First-principles data

[HISS] Y3PdAl3Si2, (10-10) film, about 12 Å thick (on the ordered crystal's own axes): density of states N(E) averaged over approximately E_F ± 0.2 eV = 0.182 states/eV per atom
[r2SCAN] La₂Sr (space group #164): density of states N(E) averaged over approximately E_F ± 0.2 eV = 1.371 states/eV per atom, average Fermi velocity = 2.399 10⁵ m/s
[WC] Cu₇Ag₃(1 1 0) surface (space group #47), 8.1 Å film (remark: doubtful): density of states N(E) averaged over approximately E_F ± 0.2 eV = 0.302 states/eV per atom
[LDA] AlCo₂Ta₂ (space group #127): density of states N(E) averaged over approximately E_F ± 0.2 eV = 0.616 states/eV per atom
[r2SCAN] NiPdLa₂Sb₂ (space group #187): density of states N(E) averaged over approximately E_F ± 0.2 eV = 0.409 states/eV per atom
[HSE06] FePt2Au (space group R-3m), (11-20) surface, 5.5 Å film: density of states N(E) averaged over approximately E_F ± 0.2 eV = 0.255 states/eV per atom, electron spin polarization in an energy window around E_F = -26.14 %, maximum local spin moment = 3.492 Bohr magnetons
[WC] ZnPt₂Sc (space group #119): density of states N(E) averaged over approximately E_F ± 0.2 eV = 0.339 states/eV per atom, average Fermi velocity = 5.737 10⁵ m/s
[vdW-DF-cx] Pd₅Rh(1 1 0) surface (space group #123), 7.7 Å film (remark: doubtful): density of states N(E) averaged over approximately E_F ± 0.2 eV = 2.068 states/eV per atom
[PBEsol] PtIrGe₄, film with its surfaces parallel to the (110) planes, about 8 Å thick, with Co for the outermost Ir: density of states N(E) averaged over approximately E_F ± 0.2 eV = 0.566 states/eV per atom
[PBEsol] CoBaGe(1 0 1) surface (space group #129), 14.8 Å film: density of states N(E) averaged over approximately E_F ± 0.2 eV = 0.863 states/eV per atom, electron spin polarization in an energy window around E_F = -1.95 %, maximum local spin moment = 0.044 Bohr magnetons
[r2SCAN] NiPtFe₂ (space group #166): density of states N(E) averaged over approximately E_F ± 0.2 eV = 0.889 states/eV per atom, average Fermi velocity = 3.590 10⁵ m/s, electron spin polarization in an energy window around E_F = -68.08 %, maximum local spin moment = 2.995 Bohr magnetons
[r2SCAN] La3Fe2N3P2 (space group I4/mmm): density of states N(E) averaged over approximately E_F ± 0.2 eV = 0.390 states/eV per atom